First-principles data

We ran transition-state theory on rev-vdW-DF2//r2SCAN+rVV10 on MoO2Cl2 adsorbed on a full inhibitor layer of (dimethylamino)trimethylsilane (bound by SiMe3(NMe2) → SiC3H9* + C2H6N*; 1.2 per nm²) on W(110), with half a layer of O in threefold hollows (2×1) (1.70 nm² cell) (remark: not checked against measurements; with estimated vibrations) and found that its Arrhenius activation energy of molecular desorption (400 °C) is 1.65 eV, its log10 of the rate constant of molecular desorption in s⁻¹ (250 °C) is 2.3, its log10 of the rate constant of molecular desorption in s⁻¹ (400 °C) is 5.9 and its log10 of the rate constant of molecular desorption in s⁻¹ (550 °C) is 8.1.